When a freestanding ZrO$_2$ membrane with (-111) faces and 5 cation layers, derived from the monoclinic P21/c polymorph (with 2 adsorbed H$_2$O per face in a 44 Å² surface unit cell) is calculated with r2SCAN+rVV10 (remark: not checked against measurements; sensitive to the arrangement of H; the k-mesh can miss a band edge), the mean IE of the two faces is 6.61 eV, the EA (average of both surfaces) is 2.38 eV and the computed energy band gap (counting any surface states) is 4.23 eV.

We ran r2SCAN+rVV10 on a free-standing (110)-oriented film of polar orthorhombic HfO$_2$ (Pmn21, 5 cation layers thick) (indexed with a = 3.4 Å, b = 5.1 Å, c = 3.8 Å, 2 × (O → 2 F) per 47 Å² surface cell on each side) (remark: the same calculation in HSE06 missed its lab check; the k-mesh can miss a band edge) and found that its ionisation energy from the bulk band edge (mean of both faces) is 8.66 eV.